DFT results

the gas-phase protolysis Pt(CH3)2(CO)2 + HCl → Pt(CH3)Cl(CO)2 + CH4 | transition-state theory with Eckart tunneling on CCSD(T)//ωB97X-D3(BJ) (remark: the same calculation in ωB97M-V missed its lab check on rates; its basis overbinds saddles with such heavy atoms, so the barrier is probably too low) | log10(k_∞/cm³ molecule⁻¹ s⁻¹) at 100 °C: -26.1 | log10(k_∞/cm³ molecule⁻¹ s⁻¹) at 200 °C: -23.4 | log10(k_∞/cm³ molecule⁻¹ s⁻¹) at 300 °C: -21.6 | log10(k_∞/cm³ molecule⁻¹ s⁻¹) at 400 °C: -20.3
HfO2 (space group Pca21), vacancy of O, charge -1, spin 1/2, on the O site with 4 Hf at a mean 2.18 Å, about C1 symmetry | DD-PBE0 on HSE06 geometries (remark: the electron may be partly the host's own) | net spin magnetization summed over all Hf sites: 0.70 electrons | net spin magnetization summed over all O sites: 0.30 electrons
gas-phase ion-pair formation e⁻ + HfCpF3 → HfCpF2⁺ + F⁻ + e⁻ | PBE0-D3(BJ)//ωB97X-D3(BJ) (remark: not checked against measurements) | 0 K thermochemical threshold energy: 10.09 eV
native copper oxide modeled as Cu2O(100) with 5.6 bridging OH nm⁻², reaction [C5H7O2]* + Ru(tmm)(CO)3 → [C5H7O2]Ru(tmm)(CO)2* + CO (Ru(tmm)(CO)3 = tricarbonyl(trimethylenemethane)ruthenium) at a full inhibitor layer of acetylacetone (enol) (bound by Hacac + OH* → C5H7O2* + H2O; 2.8 per nm²), surface cell area 1.43 nm², p = 10 Pa | transition-state theory on optB88-vdW//r2SCAN+rVV10 (remark: not checked against measurements; an unconfirmed saddle; the separated products may be too high; with estimated vibrations) | log10 of the net rate per site in s⁻¹ at 150 °C, for this reaction in the absence of competing ones: -20.9 | log10 of the net rate per site in s⁻¹ at 250 °C, for this reaction in the absence of competing ones: -17.2 | log10 of the net rate per site in s⁻¹ at 350 °C, for this reaction in the absence of competing ones: -14.6
chlorine-passivated Si(100)-2×1 surface with one chlorine atom on each dimer atom, etch step Cl2(g) → Cl (on the site's neighbour Si) + Cl (on the site's own Si), with the surface's Si-Si (the named bond) parted (the first reaction of Cl2 near the Si-Si dimer bond of (*O)(*Si)(*SiCl)SiCl; O inserted in one of its back bonds), lateral cell size: 1.18 nm² | HSE06-D3(BJ)//r2SCAN+rVV10 (remark: its k-points omit Γ, so the gap may be too wide) | calculated HOMO–LUMO gap of the thin slab before the step, including surface states: 2.16 eV | vacuum-aligned HOMO level of the starting slab: -6.61 eV | lowest unoccupied orbital energy of the initial slab on the absolute vacuum scale: -4.45 eV | calculated electronic gap of the thin slab model at the TS geometry, counting surface states: 1.71 eV | calculated thin-slab band gap including surface states with the products adsorbed: 2.12 eV
decomposition of surface-bound CCCC to surface CCC and a C adatom on Si-terminated tetragonal MoSi2(112) | r2SCAN+rVV10//rev-vdW-DF2 (remark: not checked against measurements; the surface itself rearranges) | ΔE of reaction with adsorbates at infinite separation: 0.26 eV
GaAs (F-43m) with 6.25% of the Ga atoms replaced by Zn (1.4×10²¹ cm⁻³), periodically repeated neutral dopants, lattice constants fixed at the undoped r2SCAN values, no SOC | r2SCAN (remark: not checked against measurements) | rms hole–defect scattering matrix element of the dopant multiplied by supercell volume Ω, for q = 0.78 Å⁻¹ at 0.29 eV from the valence band maximum: 61 eV Å³
pair of neutral Rh and Ta atoms in vacuum, lowest state found, positive when the dipole vector (− to +) points toward Ta | scalar-relativistic r2SCAN | electric dipole moment at an internuclear distance of 0.35 Å: 2.56 D | electric dipole moment at an internuclear distance of 0.4 Å: -1.31 D | electric dipole moment at an internuclear distance of 0.45 Å: -2.59 D | electric dipole moment at an internuclear distance of 0.5 Å: 1.10 D | electric dipole moment at an internuclear distance of 0.6 Å: 0.92 D | electric dipole moment at an internuclear distance of 0.7 Å: 0.39 D